Calculated properties

r2SCAN+rVV10 gives amorphous zinc tin aluminum oxide (Sn/(Zn+Sn+Al) = 0.32, Al/(Zn+Sn+Al) = 0.07) (remark: a learned potential made the glass) a mass per unit volume of 5.91 g/cm3. r2SCAN+rVV10 gives amorphous indium germanium oxide (Ge/(In+Ge) = 0.28) (remark: a learned potential made the glass) a density (d) of 6.273 g/cm3, a Young's modulus (Y) of 98.473 GPa, a cation coordination number (mean) of 5.356, a mean bond length of 2.072 angstrom and an E$_{form}$ of -1.784 eV atom⁻¹. r2SCAN+rVV10 predicts that amorphous Te-Ge (27 at.% Ge, balance Te) (remark: a learned potential made the glass) has a mass per unit volume of 5.37 g/cm3. r2SCAN+rVV10 gives amorphous Al66Ge25Ti9 oxide (remark: a learned potential made the glass) a density (d) of 3.693 g/cm3, a Young's modulus (Y) of 133.758 GPa, a cation coordination number (mean) of 4.708, a mean bond length of 1.825 angstrom and an E$_{form}$ of -2.802 eV atom⁻¹.